formula, space group, case, functional, result, experimental value
tetragonal NiAgAl intermetallic, #107, -, PET-OMat-S (machine-learned potential), elastic constant C44 68.38 GPa; Voigt-Reuss-Hill Poisson ratio ν_VRH 0.344, -
RuCu2Al, P-3m1, -, PET-MAD-S 1.6 (machine-learned potential), "elastic constant C44 60.01 GPa; Voigt-Reuss-Hill Poisson ratio ν_VRH 0.324; speed of sound (longitudinal, polycrystalline) 5.395 km/s; polycrystalline transverse sound velocity 2.753 km/s; ΘD (elastic) 391.7 K", -
L21 HfNi₂Al, -, -, DFT (PBEsol), "elastic constant C44 56.74 GPa; Voigt-Reuss-Hill Poisson ratio ν_VRH 0.363; speed of sound (longitudinal, polycrystalline) 4.986 km/s; polycrystalline transverse sound velocity 2.314 km/s; ΘD (elastic) 324.9 K", Debye temperature = 287 K (Heusler)
fluorite-type PtGa₂, #225, -, r2SCAN meta-GGA, "elastic constant C44 30.48 GPa; direction-averaged Drude plasma frequency 8.454 eV; mean ρ0 × λ over crystal directions 8.157 10⁻¹⁶ Ω m²; Voigt-Reuss-Hill Poisson ratio ν_VRH 0.417; speed of sound (longitudinal, polycrystalline) 3.930 km/s; polycrystalline transverse sound velocity 1.480 km/s", -
cubic TiWMoNi intermetallic, #216, -, DFT (PBEsol), "elastic constant C44 100.8 GPa; Voigt-Reuss-Hill Poisson ratio ν_VRH 0.351; speed of sound (longitudinal, polycrystalline) 5.459 km/s; polycrystalline transverse sound velocity 2.618 km/s; ΘD (elastic) 361.5 K", -
hexagonal close-packed rhenium, -, -, PET-OMAD-S (machine-learned potential), "elastic constant C44 132.6 GPa; Voigt-Reuss-Hill Poisson ratio ν_VRH 0.325; speed of sound (longitudinal, polycrystalline) 4.881 km/s; polycrystalline transverse sound velocity 2.485 km/s; ΘD (elastic) 339.5 K", "C44 = 161 GPa (hcp), Poisson's ratio = 0.26 (hcp), longitudinal speed of sound = 5.36 km/s (298 K), transverse speed of sound = 2930 m/s (hcp), Debye temperature = 430 K (hcp)"
scheelite-type BaWO4, I41/a, -, PET-OMAD-S (machine-learned potential), "elastic constant C44 26.23 GPa; Voigt-Reuss-Hill Poisson ratio ν_VRH 0.321; speed of sound (longitudinal, polycrystalline) 3.797 km/s; polycrystalline transverse sound velocity 1.950 km/s; ΘD (elastic) 255.2 K", -
zinc-blende ZnSe, F-43m, -, DFT (PBEsol), "elastic constant C44 39.61 GPa; Voigt-Reuss-Hill Poisson ratio ν_VRH 0.310; speed of sound (longitudinal, polycrystalline) 4.404 km/s; polycrystalline transverse sound velocity 2.312 km/s; ΘD (elastic) 273.5 K", "C44 = 44 GPa (cubic, 293 K), Poisson's ratio = 0.29, longitudinal speed of sound = 4.58 km/s, transverse speed of sound = 2.46 km/s, Debye temperature = 270 K (cubic, single crystal)"
cubic hafnium platinum silicide HfPtSi, #216, -, DFT-LDA, "elastic constant C44 88.80 GPa; Voigt-Reuss-Hill Poisson ratio ν_VRH 0.326; speed of sound (longitudinal, polycrystalline) 4.784 km/s; polycrystalline transverse sound velocity 2.432 km/s; ΘD (elastic) 309.2 K", -
AuAg2Sn, P3m1, -, SevenNet-0 (machine-learned potential), "elastic constant C44 8.22 GPa; Voigt-Reuss-Hill Poisson ratio ν_VRH 0.455; speed of sound (longitudinal, polycrystalline) 2.643 km/s; polycrystalline transverse sound velocity 0.757 km/s; ΘD (elastic) 94.28 K", -
cubic CaCd intermetallic, #221, lattice parameters set to SrCd values, DFT (PBEsol), "elastic constant C44 18.88 GPa; direction-averaged Drude plasma frequency 5.815 eV; mean ρ0 × λ over crystal directions 11.63 10⁻¹⁶ Ω m²; Voigt-Reuss-Hill Poisson ratio ν_VRH 0.156; speed of sound (longitudinal, polycrystalline) 2.985 km/s; polycrystalline transverse sound velocity 1.905 km/s", -
Sc2Ge, P63/mmc, -, PET-OMAD-S (machine-learned potential), "elastic constant C44 51.87 GPa; Voigt-Reuss-Hill Poisson ratio ν_VRH 0.270; speed of sound (longitudinal, polycrystalline) 5.363 km/s; polycrystalline transverse sound velocity 3.013 km/s; ΘD (elastic) 375.3 K", -